[r2SCAN] Hg7CdH12 (P-1): enthalpy of formation = 0.07 eV/atom
[r2SCAN] Nb2Zr6O17 (C2): enthalpy of formation = -3.48 eV/atom
[r2SCAN] GaY2S (R-3m): enthalpy of formation = -1.48 eV/atom
[r2SCAN] IrFeHf (Imma): enthalpy of formation = -0.65 eV/atom
[r2SCAN] Co2YSb2 (P4/nmm): enthalpy of formation = -0.39 eV/atom
[r2SCAN] Ga2InZn (P4/mmm): enthalpy of formation = 0.12 eV/atom
[r²SCAN+rVV10] Ca4C3S (R3m): enthalpy of formation = -0.71 eV/atom
[r2SCAN] Pd4IrMg5 (P4/mmm): enthalpy of formation = -0.65 eV/atom
[r2SCAN] Ga2RhSc2 (C2/m): enthalpy of formation = -0.80 eV/atom
[r²SCAN+rVV10] chromium selenide bromide (P3m1): enthalpy of formation = -0.95 eV/atom
[r2SCAN] Rh6Ti2H (Fm-3m): enthalpy of formation = -0.62 eV/atom
[r2SCAN] NaPr2S2O8F3 (C2/c): enthalpy of formation = -2.80 eV/atom
[r²SCAN+rVV10] VCe2K2S6 (C2/m): enthalpy of formation = -1.78 eV/atom
[r2SCAN] RaSbO2Br (Cmcm): enthalpy of formation = -2.15 eV/atom
[r2SCAN] In3Au2Ba8 (Cmmm): enthalpy of formation = -0.46 eV/atom
[r²SCAN+rVV10] SrAg2Cs2Br6 (C2/m): enthalpy of formation = -1.52 eV/atom
[r2SCAN] Co2Y3Si4 (C2/m): enthalpy of formation = -0.75 eV/atom
[r2SCAN] Co4MoTa (F-43m): enthalpy of formation = -0.03 eV/atom
[r2SCAN] Cm5O4(SeO3)2Br3 (C2/m): enthalpy of formation = -2.58 eV/atom
[r2SCAN] AlPt2Mg3Y3 (P-62m): enthalpy of formation = -0.73 eV/atom
[r2SCAN] Rh5CoV2 (Pbam): enthalpy of formation = -0.35 eV/atom
[r2SCAN] UOs3B2 (P6/mmm): enthalpy of formation = -0.40 eV/atom
[r2SCAN] W3Ni2Ir2 (Cmmm): enthalpy of formation = -0.14 eV/atom
[r2SCAN] V2RhPt5 (Amm2): enthalpy of formation = -0.49 eV/atom
[r²SCAN+rVV10] C15H13ClO5 (P-1): enthalpy of formation = -0.29 eV/atom
[r²SCAN+U] Fe3O2F4 (C2): enthalpy of formation = -2.22 eV/atom
[r2SCAN] Ti4Ta2Ge3C3 (C2/c): enthalpy of formation = -0.79 eV/atom
[r²SCAN+rVV10] CdGa2Br6 (C2/c): enthalpy of formation = -0.87 eV/atom
[r2SCAN] Al2Pd5Ni (Pbam): enthalpy of formation = -0.58 eV/atom
[r2SCAN] WV2Ti (Fm-3m): enthalpy of formation = -0.02 eV/atom
[r2SCAN] Sn2PdLa5 (Pbam): enthalpy of formation = -0.77 eV/atom
[r2SCAN] In2Au8Cu (C2/m): enthalpy of formation = -0.10 eV/atom